Computed values

TM gives Au3 B1 Mg1 (Amm2) a formation energy of 0.15 eV/atom. DFT-HSE06 predicts that Hf2 N6 Nb1 V3 (P-6m2) (remark: doubtful: it includes the strain energy of another functional's geometry) has a formation energy of -1.22 eV/atom. AM05 gives Sc2PdCu2 (I4/mmm) (remark: doubtful: it includes the strain energy of another functional's geometry) a formation energy of -0.47 eV/atom. DFT-r2SCAN predicts that TiNb3C2P2 (P3m1) has a formation energy of -1.01 eV/atom. DFT-PBEsol gives Cs1 P1 S1 Se2 (Immm) a formation energy of -0.60 eV/atom. r²SCAN+D3(BJ) predicts that Ag1 H4 Mo1 N1 O4 (I-4) has a formation energy of -1.00 eV/atom. DFT-PBEsol gives Si6 Ta1 Ti2 (C222) a formation energy of -0.65 eV/atom. BEEF-vdW predicts that Al1 In4 P3 Sb2 (Cm) has a formation energy of -0.18 eV/atom. PET-OMat-S (machine-learned potential) predicts that LaSn2 (Fd-3m) has a formation energy of -0.48 eV/atom. DFT (LDA) predicts that NbIr2Al (Fm-3m) has a formation energy of -0.49 eV/atom. DFT-PBEsol predicts that Au5 Se1 (P-62m) has a formation energy of 0.12 eV/atom. WC predicts that Bi3 Sb2 Se1 (P-3m1) (remark: doubtful: it includes the strain energy of another functional's geometry) has a formation energy of -0.06 eV/atom. DFT-HSE06 gives PtGeTe (Pmn21) a formation energy of -0.55 eV/atom. DFT-HSE06 predicts that HfZr3P2 (I4mm) (remark: doubtful: it includes the strain energy of another functional's geometry) has a formation energy of -1.08 eV/atom. DFT-HSE06 gives Cu1 O3 Y1 (R-3c) a formation energy of -1.87 eV/atom. DFT-r2SCAN gives Pt3 Zr5 (P-4m2) a formation energy of -0.80 eV/atom. PET-OMAD-S (machine-learned potential) predicts that Pt2CuAl6 (P-3m1) has a formation energy of -0.63 eV/atom. DFT-PBEsol gives P1 S4 Sc4 (I4/m) a formation energy of -1.87 eV/atom. PET-MAD-S 1.6 (machine-learned potential) predicts that Ba1 Po3 S1 Sr5 Te2 (Cm) has a formation energy of -1.98 eV/atom. DFT-r2SCAN gives Ag3 Pd1 (Pm-3m) a formation energy of -0.07 eV/atom. DFT-PBEsol predicts that H6 K2 Si1 (P-3m1) has a formation energy of -0.20 eV/atom. WC predicts that B1 Cl1 Mg2 N2 (C2/c) has a formation energy of -1.33 eV/atom. DFT-PBEsol predicts that Cd4Cu4As3P (I4mm) has a formation energy of 0.00 eV/atom. DFT (LDA) predicts that Ba3Ca3Bi2SbH3 (R32) has a formation energy of -0.97 eV/atom. DFT (LDA) gives Cu2 K1 Nb1 S4 (Ama2) (remark: doubtful: it includes the strain energy of another functional's geometry) a formation energy of -0.90 eV/atom. MACE-MPA-0 (machine-learned potential) gives Co1 Ge2 Ru1 Sr1 (I-4m2) a formation energy of -0.48 eV/atom. DFT-HSE06 predicts that Al1 Mo2 Ru3 (P4/mmm) has a formation energy of -0.24 eV/atom. optB88-vdW predicts that Nb1 Sb1 V2 (Ama2) (remark: doubtful: it includes the strain energy of another functional's geometry) has a formation energy of -0.15 eV/atom. DFT-HSE06 gives Pd1 Y3 Zn2 (P4/mmm) a formation energy of -0.62 eV/atom. vdW-DF2 gives Si1 Ta1 Zn2 (P4/mmm) (remark: doubtful: it relaxed to a cell whose proportions differ from the given one's by over 8%) a formation energy of 0.18 eV/atom. BLYP gives Ag1 Se3 Ta1 (Cmcm) (remark: doubtful: it includes the strain energy of another functional's geometry) a formation energy of -0.43 eV/atom. DFT-r2SCAN gives Br3 Cl1 I2 Rb2 Zr1 (Fmm2) a formation energy of -1.89 eV/atom.